Q: What does r2SCAN meta-GGA give for Be3TaN3 [P-6m2]?
A: The volume per atom is 8 Å^3/atom.

Q: What does r²SCAN+rVV10 give for the (10-12) surface plane of N2 Sc2 Zr1 [P-3m1, trigonal]?
A: The surface energy per unit area is 1.6 J m⁻².